Calculated properties

When MoOF4 adsorbed on a full inhibitor layer of (dimethylamino)trimethylsilane (bound by SiMe3(NMe2) + H* → SiC3H9* + C2H7N; 2.8 per nm²), less one molecule per cell, on amorphous SiO₂ with 4.1 OH/nm² (1.45 nm² cell) is calculated with transition-state theory on rev-vdW-DF2//r2SCAN+rVV10 (remark: not checked against measurements; one patch of a glass that a learned potential made; the slab has a lower form; with estimated vibrations), the Arrhenius E_des for intact molecular desorption at 400 °C is 0.60 eV, the log10 of the first-order rate constant for molecular desorption in s⁻¹ at 250 °C is 11.3 and the log10 of the first-order rate constant for molecular desorption in s⁻¹ at 400 °C is 12.6.
When bis(ethylcyclopentadienyl)ruthenium adsorbed on a full inhibitor layer of bis(dimethylamino)dimethylsilane (bound by SiMe2(NMe2)2 → SiC4H12N* + C2H6N*; 1.3 per nm²), less one molecule per cell, on clean tungsten (110) surface (1.48 nm² cell) is calculated with transition-state theory on optB88-vdW//r2SCAN+rVV10 (remark: not checked against measurements; with estimated vibrations), the Arrhenius E_des for intact molecular desorption at 250 °C is 3.01 eV, the log10 of the first-order rate constant for molecular desorption in s⁻¹ at 150 °C is -17.2, the log10 of the first-order rate constant for molecular desorption in s⁻¹ at 250 °C is -10.3 and the log10 of the first-order rate constant for molecular desorption in s⁻¹ at 350 °C is -5.7.
We ran transition-state theory on HSE06-D3(BJ)//r2SCAN+rVV10 on tetrakis(dimethylamido)hafnium adsorbed on a full inhibitor layer of butyltrihydroxysilane (bound by Si(nBu)(OH)3 + NH2* → SiC4H11O3* + NH3; 3.4 per nm²), less one molecule per cell, on amorphous Si3N4 with 4.3 NH2 and 4.3 NH per nm² (1.16 nm² cell) (remark: not checked against measurements; one patch of a glass that a learned potential made; the reference layer relaxed to a lower form; the slab has a lower form; with estimated vibrations) and found that its Arrhenius E_des for intact molecular desorption at 250 °C is 1.16 eV, its log10 of the first-order rate constant for molecular desorption in s⁻¹ at 150 °C is 5.3, its log10 of the first-order rate constant for molecular desorption in s⁻¹ at 250 °C is 8.0 and its log10 of the first-order rate constant for molecular desorption in s⁻¹ at 350 °C is 9.7.
When dimethylbis(methylcyclopentadienyl)hafnium adsorbed on a full inhibitor layer of (dimethylamino)trimethylsilane (bound by SiMe3(NMe2) + H* → SiC3H9* + C2H7N; 2.5 per nm²) on amorphous HfO2 with 6.7 OH per nm² (1.19 nm² cell) is calculated with transition-state theory on HSE06-D3(BJ)//r2SCAN+rVV10 (remark: not checked against measurements; one patch of a glass that a learned potential made; with estimated vibrations), the Arrhenius E_des for intact molecular desorption at 250 °C is 0.78 eV, the log10 of the first-order rate constant for molecular desorption in s⁻¹ at 150 °C is 9.0, the log10 of the first-order rate constant for molecular desorption in s⁻¹ at 250 °C is 10.8 and the log10 of the first-order rate constant for molecular desorption in s⁻¹ at 350 °C is 12.0.
When MoCl5 adsorbed on a full inhibitor layer of acetic acid (bound by AcOH + OH* → C2H3O2* + H2O; 4.5 per nm²), less one molecule per cell, on hydroxylated m-ZrO₂(1̄11) with 4.5 bridging OH/nm² (1.33 nm² cell) is calculated with transition-state theory on HSE06-D3(BJ)//r2SCAN+rVV10 (remark: not checked against measurements; with estimated vibrations), the Arrhenius E_des for intact molecular desorption at 400 °C is 1.08 eV, the log10 of the first-order rate constant for molecular desorption in s⁻¹ at 250 °C is 7.4, the log10 of the first-order rate constant for molecular desorption in s⁻¹ at 400 °C is 9.7 and the log10 of the first-order rate constant for molecular desorption in s⁻¹ at 550 °C is 11.2.
When isopropoxodimethylaluminium adsorbed on a full inhibitor layer of bis(dimethylamino)dimethylsilane (bound by SiMe2(NMe2)2 → SiC6H17N2* + ½ H2; 1.9 per nm²) on clean ruthenium (0001) surface (1.57 nm² cell) is calculated with transition-state theory on r2SCAN+rVV10 (remark: not checked against measurements; with estimated vibrations), the Arrhenius E_des for intact molecular desorption at 250 °C is 1.26 eV, the lg(A/s⁻¹) for desorption of the undissociated molecule, T = 250 °C is 19.6, the log10 of the first-order rate constant for molecular desorption in s⁻¹ at 150 °C is 4.5, the log10 of the first-order rate constant for molecular desorption in s⁻¹ at 250 °C is 7.5 and the log10 of the first-order rate constant for molecular desorption in s⁻¹ at 350 °C is 9.4.
We ran transition-state theory on optB88-vdW//r2SCAN+rVV10 on MoCl5 adsorbed on a full inhibitor layer of butyl(dimethylamino)dimethylsilane (bound by SiMe2(nBu)(NMe2) + H* → SiC6H15* + C2H7N; 2.7 per nm²) on amorphous Al2O3 with 7.2 OH per nm² (1.11 nm² cell) (remark: not checked against measurements; one patch of a glass that a learned potential made; the slab has a lower form; with estimated vibrations) and found that its Arrhenius E_des for intact molecular desorption at 400 °C is 0.68 eV, its log10 of the first-order rate constant for molecular desorption in s⁻¹ at 250 °C is 9.9, its log10 of the first-order rate constant for molecular desorption in s⁻¹ at 400 °C is 11.4 and its log10 of the first-order rate constant for molecular desorption in s⁻¹ at 550 °C is 12.3.
We ran transition-state theory on r2SCAN+rVV10 on bis(ethylcyclopentadienyl)ruthenium adsorbed on a full inhibitor layer of 1-hexyne (bound by BuCCH → C6H9* + ½ H2; 6.1 per nm²), less one molecule per cell, on bare Cu(111) (1.48 nm² cell) (remark: not checked against measurements; with estimated vibrations) and found that its Arrhenius E_des for intact molecular desorption at 250 °C is 0.62 eV, its lg(A/s⁻¹) for desorption of the undissociated molecule, T = 250 °C is 18.2, its log10 of the first-order rate constant for molecular desorption in s⁻¹ at 150 °C is 10.8 and its log10 of the first-order rate constant for molecular desorption in s⁻¹ at 250 °C is 12.2.